First-principles data

a-InGaZnO4 (cooling rate 3 K/ps), 24 Zn atoms, melt-quench model no. 3, without defects by HSE06 on r2SCAN geometries (remark: such values missed their lab check; a learned potential made the glass) => all-site mean magnitude of C_Q (eQV_zz/h) for ⁶⁷Zn 24.7 MHz, average absolute nuclear quadrupole coupling constant (C_Q) of ⁶⁷Zn for the 18 sites with 4-fold oxygen coordination 25.6 MHz, average absolute nuclear quadrupole coupling constant (C_Q) of ⁶⁷Zn for the 6 sites with 5-fold oxygen coordination 21.9 MHz
reaction Ir(cod)Cp(g) + 26 HCOOH(g) → Ir(s) + 39 CO(g) + 43/2 H2(g) + 13 H2O(g), cod: 1,5-cyclooctadiene by ωB97M(2) with measured sublimation enthalpies (remark: the same calculation in ωB97M-V missed its lab check) => 298 K reaction enthalpy 24.03 eV
amorphous HfO2 on amorphous InGaZnO4, O vacancy with added F (charge +1; 0.8 Å into the amorphous InGaZnO4 from the interface; nearest its centre are F at 0.0 Å, Zn at 2.0 Å and Ga at 2.1 Å) in a stack by PBEsol on HSE06 geometries (remark: atoms' shifts narrowly missed their lab check; one small model of the interface; includes a wider rearrangement of the stack; atoms move off their sites) => defect-induced initial-state O 1s binding-energy shift for one atom 3.8 Å from the defect center (lower-valued of 2 site types at that distance) -0.25 eV, defect-induced initial-state O 1s binding-energy shift for one atom 3.8 Å from the defect center (higher-valued of 2 site types at that distance) 0.41 eV, change in initial-state In 3d binding energy caused by the defect at one atom 3.9 Å from its centre 0.37 eV, change in initial-state Zn 2p binding energy caused by the defect at one atom 4.0 Å from its centre 0.35 eV
gas-phase dissociative ionization e⁻ + TaCl4(SMe) → TaCl3(SMe)⁺ + Cl + 2 e⁻ by ωB97M-V//ωB97X-D3(BJ) (remark: not checked against measurements) => thermochemical onset at 0 K 10.54 eV
c-C5H6 adsorbate on the (111) facet of Pt by detailed balance with unit sticking on RPBE//rev-vdW-DF2 (remark: the same calculation in rev-vdW-DF2 missed its lab check on binding energies) => log10(k_des/s⁻¹) at 200 °C 10.1, log10(k_des/s⁻¹) at 300 °C 11.6, log10(k_des/s⁻¹) at 400 °C 12.6
a-InGaZnO (In:Ga:Zn = 1:3:6), Zn atom (bonded to 4 O at 1.89 to 2.03 Å) (the higher in coupling of 2 such), melt-quench model no. 3, without defects by HSE06 on r2SCAN geometries (remark: such values missed their lab check; a learned potential made the glass) => ⁶⁷Zn C_Q -20.2 MHz
gas-phase reaction CuEt → CuH + C2H4 by r2SCAN-D4//PBE0-D3(BJ) (remark: not checked against measurements) => enthalpy of activation at 298 K (one step) 167.3 kJ mol⁻¹
Co in Fm-3m, free-standing (110) slab, 0.49 nm thick,, 4 monolayers by r2SCAN on rescaled PBEsol geometries => maximum magnetic moment per atomic site 1.98 μ_B, algebraically smallest magnetic moment on any atom (largest moment defined as positive) 1.86 μ_B, Σμ_i over all atoms in the 4-atom cell 7.68 μ_B
OH-terminated amorphous SiO2 (4.1 OH nm⁻²), C atom (in a molecule with no bond to the surface; bonded to 3 H and C) of intact adsorbed MeCHO, at a coverage of 0.69/nm² by PBEsol ΔSCF on r2SCAN+rVV10 geometries (remark: its lab check passed, but had no case like this; one small patch, and a learned potential made the glass; the surface is metastable, as it has a lower form; at best metastable, as a reacted form is lower) => C 1s core ionization energy (relative to the vacuum level of the surface with no adsorbate, calibrated using one experimental peak) 291.26 eV
V_O defect in amorphous In-Ga-Zn oxide, In/Ga/Zn = 5/1/6, 162-atom cell, configuration 2 by DD-PBE0 (remark: a learned potential made the glass; not checked against measurements; corrected for the glass's own relaxation) => long-range migration barrier from the lowest-energy site, charge state +2 1.59 eV
SiBCN glass (H atomic fraction 8%, model stoichiometry Si28B24N54C8H10), reaction Si-C + H2 → Si-H + H-C of one molecule with one Si-C bond, at one 1.82 Å bond picked for a low transition state, with the attacked Si bonded to 3 N and 1 C, and the leaving C to 1 B and 2 Si at angles of 106° and 133° to the bond, at the transition state by r2SCAN+rVV10 (remark: the glass is a bond-switching model; other bonds change too; the attacked bond doesn't fully break) => net charge on the attacked Si by Bader partitioning 3.04 e, net atomic charge of the leaving C from Bader analysis -2.39 e, Bader charge q of the attacking H from the incoming molecule -0.49 e, Bader charge of the transferred hydrogen 0.20 e
gas-phase reaction AsH2I → AsH2 + I by a collision-limit estimate on PBE0-D3(BJ) (remark: not checked against measurements) => log10(k∞,max/s⁻¹) at 200 °C -6.7, log10(k∞,max/s⁻¹) at 300 °C -2.8, log10(k∞,max/s⁻¹) at 400 °C -0.1
amorphous InZnO_x (In/Zn = 5/1), In atom (bonded to 5 O; 2.80 Å from the defect) at an O vacancy (charge 0; the missing O was bonded to 4 In; nearest metals In at 1.8 Å, In at 2.0 Å, In at 2.8 Å, In at 2.8 Å and In at 3.7 Å) by HSE06 on r2SCAN geometries (remark: such values missed their lab check, which had only other elements; a learned potential made the glass; the structure isn't a minimum in HSE06; it may ionize in a larger cell; includes a lasting rearrangement of the glass) => ¹¹⁵In quadrupolar coupling constant C_Q -165 MHz
H-covered Si(110) surface, apart from the reacting sites, reaction Si2H6(g) → Si2H5* + H* (dissociative adsorption; Si2H5 goes to the Ge atom and H to the Si atom) at two bonded surface atoms (bare Si and bare Ge), lateral cell area of 1.25 nm² by r2SCAN+rVV10 (remark: not checked against measurements) => precursor-state adsorption energy before reaction (negative = bound) -0.47 eV, E_rxn (product vs. separated reactants) -2.14 eV
dissociation of adsorbed EtCp into cyclo[C(CHCH3)CHCHCHCH]* and H* on the Mo(110) surface by RPBE//rev-vdW-DF2 => activation energy (Ea) relative to the adsorbed reactant state 0.35 eV
β-Ga2O3 in C2/m, P on O's site, threefold (two tetrahedral Ga neighbors) O site, charge -1, P relaxed off the site by r²SCAN => off-centre shift of phosphorus relative to the lattice site 0.58 angstrom